Calculated properties

| crystal | space group | case | method | remark | result |
|---|---|---|---|---|---|
| IrYAsO | P4/nmm | rhodium replacing iridium, 1 out of 8 | PBEsol | - | density of states within about 0.4 eV of the Fermi energy 0.318 states/eV per atom |
| Nb2Te (niobium telluride) | P4/nmm | neutral niobium-on-tellurium antisite, 24-atom simulation cell | LDA | - | density of states within about 0.4 eV of the Fermi energy 0.720 states/eV per atom |
| Ru2Co3NiAl6 intermetallic | Pmmm | neutral nickel-on-ruthenium antisite, 24-atom simulation cell | optB88-vdW | - | density of states within about 0.4 eV of the Fermi energy 0.425 states/eV per atom |
| YCu3P2 (yttrium copper phosphide) | P-1 | neutral interstitial copper, 24-atom simulation cell | r²SCAN | doubtful: this method may have relaxed the cell to another structure than the given one | density of states within about 0.4 eV of the Fermi energy 0.181 states/eV per atom |
| V2CrB6 (vanadium chromium boride) | P6/mmm | - | r²SCAN | - | density of states within about 0.4 eV of the Fermi energy 0.373 states/eV per atom; spin polarization around the Fermi energy 1.80 %; largest on-site spin moment 1.908 μB |
| Mg2HfPd9 | P4/mmm | - | PBEsol | - | density of states within about 0.4 eV of the Fermi energy 0.789 states/eV per atom |
| Pt4Cu3Al intermetallic | C2/m | - | LDA | - | density of states within about 0.4 eV of the Fermi energy 0.447 states/eV per atom |
| RhCo7 | P-6m2 | Al substituting for Co (site 1 of 3), 1 in 21 | r2SCAN-L | - | density of states within about 0.4 eV of the Fermi energy 0.952 states/eV per atom; spin polarization around the Fermi energy -49.69 %; total spin moment ms of the cell 33.84 μB; largest on-site spin moment 1.699 μB |
| TiCo2Al intermetallic | P4/mmm | niobium replacing titanium, 1 out of 8 | optPBE-vdW | - | density of states within about 0.4 eV of the Fermi energy 0.726 states/eV per atom; spin polarization around the Fermi energy 20.56 %; total spin moment ms of the cell 7.424 μB; largest on-site spin moment 0.546 μB |
| PtNi2Cu3Al6 | P4mm | Co substituting for Ni (site 1 of 2), 1 in 8 | r²SCAN | - | density of states within about 0.4 eV of the Fermi energy 0.265 states/eV per atom |
| Ti3HfGe2Si6 | C2 | - | HSE06 | - | density of states within about 0.4 eV of the Fermi energy 0.275 states/eV per atom |
| Ba3ZrRu2O9 (barium zirconium ruthenium oxide) | P63/mmc | neutral barium vacancy (site 2 of 2), 30-atom simulation cell | PBEsol | - | density of states within about 0.4 eV of the Fermi energy 0.504 states/eV per atom |